crystal & space group & system & functional & remark & result \\
\hline
Mg$_{3}$Cd$_{3}$S$_{4}$Te$_{2}$ & P3m1 & - & HSE06 & - & calculated largest gap near E$_{F}$ 0.875 eV; calculated E$_{LUMO}$ − E$_{HOMO}$ 0.875 eV \\
Tl2Cu2GeTe4 & Fmm2 & neutral Tl-on-Te antisite (site 2 of 2), 36-atom cell, from the pure elements & LDA & doubtful: it includes the strain energy of another functional's geometry & E$_{form}$ 1.0 eV \\
Sc2ZrN2 & R-3m & (11-20) surface, 9.6 Å film & HSEsol & - & calculated energy band gap 0.0 eV \\
TiGeTe$_{6}$ & C2/m & two-dimensional (2D) nanosheet, 1 layer & rev-vdW-DF2 & - & directionally averaged hole effective mass (harmonic mean) 0.142 m_e \\
ordered Cs$_{1.5}$K$_{0.5}$S & P$\bar{4}$m2 & Bi substitutional on S (Bi$_\text{S}$), 1 in 8 & HSE06 & doubtful & maximum spin magnetic moment on a single atom 0.631 Bohr magnetons \\
SrZn(001) surface & Pnma & 6.2 Å film & PET-MAD-S 1.6 (machine-learned potential) & - & surface energy γ 0.5 J m⁻² \\
ordered Zn$_{0.25}$Hg$_{0.75}$S & P6$_{3}$mc & - & PBEsol & - & enthalpy of mixing ΔH$_{mix}$ from the P63mc end members ZnS and HgS 9.273 meV atom⁻¹ \\
Al5 Mo1 & R-3c & bismuth incorporated on the aluminum sublattice (next to 10 Al and 2 Mo), 2.5% Bi & r²SCAN & - & average DOS within approximately ±0.4 eV of the Fermi level 0.294 states/eV per atom \\
NiTi$_{2}$O$_{5}$ & Cmcm & - & SevenNet-l3i5 (machine-learned potential) & without LO-TO splitting & highest-frequency Γ mode without LO–TO splitting 740 cm^-1 \\
MgTi$_{2}$C & R$\bar{3}$m & - & HSE06 & doubtful: it includes the strain energy of another functional's geometry & formation enthalpy -0.6 eV/atom \\
Ir$_{5}$Rh(110) surface & Amm2 & 4.6 Å film & HSE06 & doubtful & average DOS within approximately ±0.2 eV of the Fermi level 0.979 states/eV per atom \\
Sn3Ge2Si & Pmm2 & Al substituting for Si (site 1 of 2), 1 in 4 & PBEsol & - & average DOS within approximately ±0.4 eV of the Fermi level 0.190 states/eV per atom \\
Zr$_{3}$NbC$_{4}$ & Cmmm & Hf substitutional on Zr (Hf$_\text{Zr}$) (site 1 of 2), 1 in 12 & r²SCAN & - & unit-cell parameter a 6.573 Å; b-axis length 9.275 Å; c 3.284 Å; average nearest-neighbor distance at the 6-coordinate dopant site 2.344 Å; lattice volume change on a per-atom basis -0.278 % \\
AsP & R$\bar{3}$m & two-dimensional (2D) nanosheet, 3 layers & PBEsol+D3 & doubtful & electron work function 3.9 eV \\
ZnO & R3m & neutral H interstitial, 32-atom cell, O-rich & HSE06 & doubtful: it includes the strain energy of another functional's geometry & E$_{form}$ 1.8 eV \\
Cs$_{2}$AgCuO$_{4}$(010) surface & Amm2 & 7.8 Å film & HISS & - & calculated energy band gap 3.2 eV \\
μ-W$_{6}$Fe$_{7}$(10$\bar{1}$1) surface & - & 8.0 Å film & PET-OMat-S (machine-learned potential) & - & surface energy γ 3.3 J m⁻² \\
Cs$_{2}$CuMnI$_{6}$ & I4/mmm & - & TM & - & net magnetization 0.4 μB/atom \\
LaPdSn$_{2}$(100) surface & Cmcm & 9.0 Å film & r²SCAN & - & mean nearest-neighbor separation 2.787 Å; geometric slab thickness excluding atomic radii 7.281 Å; shortest interatomic contact 2.590 Å \\
Au$_{5}$Zn$_{4}$Ge(101) surface & P4/mmm & 12.5 Å film & HSE12s & - & calculated energy band gap 0.0 eV \\
HfZr$_{2}$TiN$_{4}$(11$\bar{2}$0) surface & P3m1 & 7.7 Å film & HSE06 & doubtful: it includes the strain energy of another functional's geometry & surface energy γ 2.5 J m⁻² \\
Mg$_{2}$ScPd & Cmcm & Ta substitutional on Sc (Ta$_\text{Sc}$), 1 in 6 & HSE06 & - & substitution energy 2.3 eV \\
Al$_{2}$Mo$_{4}$W & R3m & - & rMS-RPBEl & doubtful: it includes the strain energy of another functional's geometry & enthalpy of mixing ΔH$_{mix}$ from the R$\bar{3}$m end members Al$_{2}$W$_{5}$ and Al$_{2}$Mo$_{5}$ -18.94 meV atom⁻¹ \\
CdAl$_{4}$SbAs$_{3}$Se & Pm & - & r²SCAN+D3(BJ) & - & calculated energy band gap 1.3 eV \\
Ti$_{3}$GeO$_{8}$ & P2 & neutral Ge-on-Ti antisite (Ge$_\text{Ti}$) (site 1 of 3), 24-atom cell, from the pure elements & r²SCAN & - & E$_{form}$ 4.7 eV \\
AgAl & P2$_{1}$/m & - & r²SCAN & - & unit-cell parameter a 6.662 Å; b-axis length 3.011 Å; c 6.738 Å \\
TaOsSb & - & (110) thin film, about 13 Å thick (on the ordered crystal's own axes), with Bi for the outermost Sb & PBEsol & - & average DOS within approximately ±0.2 eV of the Fermi level 0.290 states/eV per atom \\
GeAsSe & C2/m & sheet, 1 layer & r²SCAN+D3(BJ)-ATM & - & cleavage energy 0.3 J m⁻² \\
Ta$_{3}$WCu$_{4}$Al$_{4}$ & Cm & Hf substitutional on Ta (Hf$_\text{Ta}$) (next to 7 Al, 5 Cu, 1 Ta and 3 W), 1 in 9 & optPBE-vdW & doubtful: it includes the strain energy of another functional's geometry & substitution energy -0.3 eV \\
Cd8SSeTe6 & Cm & neutral Te vacancy (site 5 of 6), 32-atom cell, from the pure elements & PBEsol & - & E$_{form}$ 2.5 eV \\
ZrNbMo$_{2}$Cr$_{4}$C$_{4}$ & I4mm & - & r²SCAN & - & formation enthalpy -0.2 eV/atom \\
ordered Mo$_{0.875}$W$_{0.125}$N & C2/m & - & HSE06 & doubtful: it includes the strain energy of another functional's geometry & formation enthalpy -0.3 eV/atom \\